DFT-r2SCAN predicts that tetragonal GaRh$_2$Mg$_2$Sc$_5$ [P4/mbm, no. 127] has a maximum ρλ over the transport axes of 21.6 ×10⁻¹⁶ Ω m². r2SCAN+U gives monoclinic FeZnLiNa$_3$O$_6$ [C2, no. 5] a volume of 10 A^3/atom. DFT-HSE06 gives AcCa2N4Nb [Pmn2_1] a calculated minimum vertical gap between the valence and conduction bands of 3.12 eV, a calculated band gap including spin-orbit coupling of 2.94 eV and a calculated lowest direct bandgap including spin-orbit interaction of 3.03 eV. DFT-r2SCAN predicts that IrCu2Al4 [Cmmm] has an Ir 5d orbital occupancy per atom of 8.3, an occupied Ir 5d band centre relative to E$_F$ of -3.75 eV, a Cu 3d orbital occupancy per atom of 9.7, an occupied Cu 3d band centre relative to E$_F$ of -4.23 eV, an Al 3p orbital occupancy per atom of 2.3 and an occupied Al 3p band centre relative to E$_F$ of -4.37 eV. r2SCAN+U predicts that Cu2InF6 [P-1] has a first-neighbor distance r(Cu–F) of 1.87 Å and a first-neighbor distance r(In–F) of 2.08 Å. r2SCAN+rVV10 gives hexagonal GdNdH$_2$Cl$_4$ [P$\bar{6}$m2, no. 187] a volume of 21 A^3/atom. r2SCAN+rVV10 gives TlPb8O4Br9 [P4/n] a mean Bader atomic volume of thallium of 31.7 Å3, a mean Bader atomic volume of lead of 25.5 Å3, a mean Bader atomic volume of oxygen of 13.2 Å3 and a mean Bader atomic volume of bromine of 35.6 Å3. DFT-r2SCAN predicts that TiNi4P2 [P42/mnm] has a principal component of the electric field gradient at the titanium site of -2.71 ×10²¹ V/m², a (V$_{xx}$ − V$_{yy}$)/V$_{zz}$ at the Ti site of 0.61, an absolute value of the nuclear quadrupole coupling constant of titanium of 16.2 MHz, a position of the highest-frequency peak in the titanium NQR spectrum of 3.33 MHz, a principal component of the electric field gradient at the nickel site of -2.78 ×10²¹ V/m² and a (V$_{xx}$ − V$_{yy}$)/V$_{zz}$ at the Ni site of 0.54. DFT-r2SCAN predicts that orthorhombic NiCoY$_2$ [Amm2, no. 38] has a logarithmic volume derivative of the magnetic moment of 1.32 and an inverse volume compressibility of 66.2 GPa. DFT-r2SCAN gives monoclinic Zn$_2$Ir$_4$Sr$_3$ [C2/m, no. 12] a bulk modulus K of 90 GPa. DFT-r2SCAN gives monoclinic copper pyrovanadate [C2/c, no. 15] an effective electron mass in the b direction of 1.6 m0, an electron m* at 11° relative to [101] of 5.0 m0 and an electron m* at 17° relative to [10$\bar{1}$] of 8.7 m0. DFT-r2SCAN gives cubic Rb$_3$TeO$_4$F [P$\bar{4}$3m, no. 215] a (V$_{xx}$ − V$_{yy}$)/V$_{zz}$ at the O site of 0.00, an absolute value of the nuclear quadrupole coupling constant of oxygen of 8.88 MHz, a position of the highest-frequency peak in the oxygen NQR spectrum of 2.66 MHz and a principal component of the electric field gradient at the fluorine site of 0.00 ×10²¹ V/m².